According to B3LYP-D4/C-PCM, TS2 (AlF2(H2O)-NHAl(OH)2(H2O) + HCl, Al–N cleavage, AlN cluster model, aq.) (3 further explicit waters, etchant at 1 mol/L, its parts already together, a path on which the metal first binds the new group; at this point: Al-N breaks) has a distance between the central Al and the leaving N of 2.978 Å and a modulus of the imaginary frequency ωi of 93 cm^-1.
According to LC-ωPBE-D3(BJ)/SMD//B3LYP-D4, aqueous-phase oxidation by H2O2 of the Si-H bond in silicon modeled as a SiH(SiH3)2-H cluster (reactants plus 2 explicit H2O, etchant conc. 1 M, multistep oxidative route) (remark: this method missed its lab check; the change with temperature is unreliable) has a log₁₀(k_TST/s⁻¹) per bond (80 °C, [etchant] = 1 M) of -12.2.
At the r²SCAN level, an O atom (bonded to 3 In; 3.66 Å from the defect) at interstitial H (charge -1; as a hydroxyl; nearest metals Zn at 2.6 Å, In at 2.7 Å, Ga at 3.4 Å, Ga at 3.5 Å and Zn at 3.6 Å) in amorphous InGaZnO4 of low density (5.24 g/cm³) (remark: not checked against measurements; a learned potential made the glass; metals trap two of the electrons, and in HSE06 such forms are almost never as stable as charge +1; includes a lasting rearrangement of the glass; without the cell's charged background, about 0.2 eV higher per unit of positive charge; with the core hole its sign may differ) shows an initial-state O 1s core-level binding energy shift relative to the O average in the defect-free film of -0.56 eV and an initial-state oxygen 1s core-electron binding energy minus that of the same atom without the defect of -0.07 eV.
At the harmonic transition-state theory on RPBE//rev-vdW-DF2 level, Al(CH3)3Cl* + Rh(CO)2* → Al(CH3)2Cl* + Rh(CH3)(CO)2* on Rh(100) (remark: the path may rise further; a lower minimum lies just before the saddle; only an estimate, as no saddle converged; further bonds break past the saddle) shows a log10 of the forward rate coefficient in s⁻¹ per surface site at 200 °C, for unit coverages of the reactants of 4.1, a log10 of the forward rate coefficient in s⁻¹ per surface site at 300 °C, for unit coverages of the reactants of 5.5 and a log10 of the forward rate coefficient in s⁻¹ per surface site at 400 °C, for unit coverages of the reactants of 6.4.
According to RPBE-D3//r²SCAN+rVV10, ZnEt2 adsorbed on bare amorphous HfO2 (coverage 0.84 × 10¹⁴ cm⁻², molecular state) (remark: not checked against measurements; one small patch, and a learned potential made the glass; at best metastable, as a reacted form is lower in r2SCAN+rVV10) has an E_slab+ads − E_slab − E_ads,free of -1.15 eV.
At the LAK on r²SCAN geometries level, an In atom (bonded to 6 O; 3.89 Å from the defect) at interstitial H (charge -1; as a hydroxyl; nearest metals Ga at 2.5 Å, In at 2.7 Å, In at 2.9 Å, In at 2.9 Å and In at 2.9 Å) in a-In–Ga–Zn–O with cation ratio In:Ga:Zn = 10:1:1 (remark: such values missed their lab check, which had only other elements; a learned potential made the glass; metals trap two of the electrons, and in HSE06 such forms are almost never as stable as charge +1) shows a ¹¹⁵In C_Q of -152 MHz.
According to GGA-PBEsol, the band of the Ge-B stretch of BH2 bonded to Ge and Si (mixed with the Si-B stretch of BH2 bonded to Ge and Si; one mode per cell) at the reacting site after the step B2H6(g) → BH3* + BH3(g) (at the two atoms of one dimer (bare Si and bare Ge)) on otherwise H-covered Si(001)-2×1 (2.4 nm² cell) (remark: not checked against measurements; the product may have lower forms) has an IR intensity per cell from the dynamic dipole normal to the surface of 1.1 km/mol.
At the r²SCAN on HSE06 geometries level, substitutional Ge on the Al site next to substitutional Zr on the Al site (Ge_Al–Zr_Al) in wurtzite AlN in P63mc (charge -1, spin 1/2, about Cs symmetry, nucleus: Al with 4 N at 1.88 to 1.90 Å, 5.3 Å from the atom with the most spin, mean of 2 alike) shows an e²qQ/h of ²⁷Al of 1.56 MHz and a N↑ − N↓ in the atom's Voronoi cell of 0.003 electrons.